YNiB4 (space group Cmmm) by r2SCAN meta-GGA → plasma frequency 3.49 eV, rms Fermi velocity 3.59 ×10⁵ m/s, resistivity times mean free path 16.4 ×10⁻¹⁶ Ω m², lowest plasma frequency 2.98 eV, highest plasma frequency 4.10 eV, resistivity times mean free path along best axis 12.2 ×10⁻¹⁶ Ω m²
CaCuGa4 (space group #63) by r2SCAN meta-GGA → plasma frequency 5.51 eV, rms Fermi velocity 8.81 ×10⁵ m/s, resistivity times mean free path 15.4 ×10⁻¹⁶ Ω m², lowest plasma frequency 5.15 eV, highest plasma frequency 6.15 eV, resistivity times mean free path along best axis 13.5 ×10⁻¹⁶ Ω m²
Ca2Ga3Sn (space group #8) by r2SCAN meta-GGA → plasma frequency 3.60 eV, rms Fermi velocity 5.57 ×10⁵ m/s, resistivity times mean free path 22.3 ×10⁻¹⁶ Ω m², lowest plasma frequency 3.11 eV, highest plasma frequency 4.18 eV, resistivity times mean free path along best axis 17.9 ×10⁻¹⁶ Ω m²
RhInBi (space group #216) by r2SCAN meta-GGA → plasma frequency 5.63 eV, rms Fermi velocity 8.20 ×10⁵ m/s, resistivity times mean free path 13.1 ×10⁻¹⁶ Ω m²
Mn5PdS8 (space group #216) by r2SCAN meta-GGA → plasma frequency 2.09 eV, rms Fermi velocity 2.93 ×10⁵ m/s, resistivity times mean free path 36.7 ×10⁻¹⁶ Ω m², spin polarisation of current 96 %
Y10Mg3Ni (space group P63/mmc) by r2SCAN meta-GGA → plasma frequency 1.42 eV, rms Fermi velocity 1.44 ×10⁵ m/s, resistivity times mean free path 39.5 ×10⁻¹⁶ Ω m², lowest plasma frequency 1.40 eV, highest plasma frequency 1.43 eV, resistivity times mean free path along best axis 38.5 ×10⁻¹⁶ Ω m²
Ti4Mo2C3S3 (space group #15) by r2SCAN meta-GGA → plasma frequency 2.48 eV, rms Fermi velocity 3.12 ×10⁵ m/s, resistivity times mean free path 26.2 ×10⁻¹⁶ Ω m², lowest plasma frequency 2.06 eV, highest plasma frequency 2.69 eV, resistivity times mean free path along best axis 22.6 ×10⁻¹⁶ Ω m²
Mg4RuIrSn2 (space group #187) by r2SCAN meta-GGA → plasma frequency 4.50 eV, rms Fermi velocity 4.95 ×10⁵ m/s, resistivity times mean free path 14.0 ×10⁻¹⁶ Ω m², lowest plasma frequency 2.97 eV, highest plasma frequency 5.10 eV, resistivity times mean free path along best axis 12.7 ×10⁻¹⁶ Ω m²
IrPd5 (space group #187) by r2SCAN meta-GGA → plasma frequency 5.83 eV, rms Fermi velocity 3.96 ×10⁵ m/s, resistivity times mean free path 6.82 ×10⁻¹⁶ Ω m², lowest plasma frequency 4.57 eV, highest plasma frequency 6.36 eV, resistivity times mean free path along best axis 5.58 ×10⁻¹⁶ Ω m²
LaMn2GeC (space group #63) by r2SCAN meta-GGA → plasma frequency 2.15 eV, rms Fermi velocity 2.48 ×10⁵ m/s, resistivity times mean free path 29.2 ×10⁻¹⁶ Ω m², lowest plasma frequency 0.76 eV, highest plasma frequency 2.59 eV, resistivity times mean free path along best axis 19.1 ×10⁻¹⁶ Ω m²
Ti4CuInN2 (space group #187) by r2SCAN meta-GGA → plasma frequency 3.09 eV, rms Fermi velocity 2.97 ×10⁵ m/s, resistivity times mean free path 16.7 ×10⁻¹⁶ Ω m², lowest plasma frequency 2.31 eV, highest plasma frequency 3.41 eV, resistivity times mean free path along best axis 13.6 ×10⁻¹⁶ Ω m²
ThHg2Cd (space group #225) by r2SCAN meta-GGA → plasma frequency 4.72 eV, rms Fermi velocity 7.47 ×10⁵ m/s, resistivity times mean free path 17.3 ×10⁻¹⁶ Ω m²